{"compound": "B1-phase ZnO with Co occupying 16.7% of cation sites", "system": "fully relaxed, single Zn40Co8O48 SQS", "method": "r2SCAN+rVV10", "mean Bader charge of Zn [e]": 1.34, "mean Bader charge of Co [e]": 1.33, "mean Bader charge of O [e]": -1.34}
{"compound": "Al5O12Y3 garnet", "system": "K_Al, Wyckoff site 16a, coordination number 6 with O ligands, mean distance 1.92 Å, optimal growth conditions for this dopant, elemental-referenced chemical potentials -2.2 eV (K) and -6.85 eV (Al)", "method": "r2SCAN with HSE06 band edges", "remark": "not converged with the cell's size; not checked against measurements", "formation energy with Fermi level at valence band top (charge +2) [eV]": 5.60, "formation energy with Fermi level at valence band top (charge 0) [eV]": 7.75}
{"compound": "OH-covered a-SiO2 with 4.1 OH sites per nm²", "system": "reaction O-H* + O-Pd(hfac)* → (O)2Pd* + Hhfac (later ligand exchange; following O-H* + Pd(hfac)2 → O-Pd(hfac)* + Hhfac; the grafted Pd is bonded to one O and one OH of the surface), 1.45 nm² supercell", "method": "r2SCAN+rVV10", "remark": "may be largely strain; one patch of a glass that a learned potential made", "highest occupied level of the slab (after the step, with any gaseous product gone, relative to vacuum) [eV]": -6.93, "lowest unoccupied level of the slab (after the step, with any gaseous product gone, relative to vacuum) [eV]": -5.74, "change in the cell's outward dipole (after the step, with any gaseous product gone, from the surface before the step) [e Å]": 0.26}
{"compound": "I adatom on Rh(111) precovered with 3.0 CH2CHCH2 per nm²", "system": "surface cell area 1.01 nm²", "method": "rev-vdW-DF2", "remark": "this method missed its lab check on clean surfaces", "adsorption energy (negative if bound) [eV]": -3.29, "change in adsorption energy from the clean surface (positive if weaker) [eV]": 0.10}